| crystal | symmetry | system | functional | remark | result |
|---|---|---|---|---|---|
| CoAgAl₂ | P4/mmm | +1% uniaxial strain parallel to [001] | r2SCAN meta-GGA | - | volume 14 Å^3/atom |
| TiWRuAl₂ | I4mm | +2% strain along the [100] axis, no transverse cell relaxation | DFT (PBEsol) | doubtful | strain energy Es 4.055 meV atom⁻¹ |